DFT results

Ca1 Ce1 Hf1 N5 P1 (Fmmm) by r2SCAN meta-GGA → shear modulus 113 GPa, tensile modulus 281 GPa
Bi3InS6 (R3m) by r²SCAN+rVV10 → shear modulus 17 GPa, tensile modulus 43 GPa
Na2 Rb1 (Fd-3m) by r2SCAN meta-GGA → shear modulus 3 GPa, tensile modulus 7 GPa
S9 Sc8 Se3 Tl1 (P-3m1) by r2SCAN meta-GGA → shear modulus 18 GPa, tensile modulus 45 GPa
ordered NaIn0.5Ga0.5Se2 (P2/m) by r2SCAN meta-GGA → shear modulus 21 GPa, tensile modulus 52 GPa
Ca2 Fe1 Nb3 Nd2 O14 (P2/c) by r²SCAN+U → shear modulus 94 GPa, tensile modulus 238 GPa
Ca1 S2 Sn1 (R-3m) by r²SCAN+rVV10 → shear modulus 35 GPa, tensile modulus 89 GPa
β-Hg2MoO4 (P21/c) by r²SCAN+rVV10 → shear modulus 13 GPa, tensile modulus 34 GPa